First-principles data

With Boltzmann equation in r2SCAN, with Ca's mass set to 24.3, we obtain for orthorhombic CaZn2O3 [Cmc21] (temperature: 300, mass of: Ca, mass: 24.3) an average lattice thermal conductivity at 300 K (BTE, r2SCAN) with the atomic mass of one element changed of 8.89 W/(m K), a lattice thermal conductivity along the most conductive direction at 300 K (BTE, r2SCAN, atomic mass of one element changed) of 10.99 W/(m K), a lowest directional κL at 300 K (r2SCAN, phonon BTE, mass of one element altered) of 7.02 W/(m K), a ratio of maximum to minimum directional lattice thermal conductivity at 300 K from the Boltzmann transport equation with r2SCAN and an altered atomic mass for one element of 1.57, a mean phonon thermal conductivity of the isotopically pure crystal at 300 K from the Boltzmann transport equation in r2SCAN, with the mass of one element altered of 9.12 W/(m K) and an average frequency-normalised phonon broadening at 300 K from Boltzmann transport in r2SCAN with a modified mass for one element of 2.14 %.
With strained cells' stresses (r2SCAN), we obtain for monoclinic Mg2InSbN4 [Pc] (temperature: 900, bands: hse06, carriers: electrons, doping: 19) an AMSET input longitudinal modulus of 214 GPa.